Task: estimate the SCAN0 result for RaSb2O6 [#162] ((0001) in-plane biaxial strain of +1.5%).
Answer: calculated band gap 5.3 eV

Task: estimate the LDA result for Cd6Co [R-3].
Answer: density of states within about 0.2 eV of the Fermi level 0.590 states/eV per atom and largest spin moment on one atom 0.784 μB

Q: What does HISS give for YMn3Al3GaO12 [#148] (uud state)?
A: The magnetic moment is 0.2 μB/atom.

Q: What does r²SCAN give for Pb3Si3N8 [#174] ((0001) in-plane biaxial strain of +0.8%)?
A: The volume is 14 Å³/atom.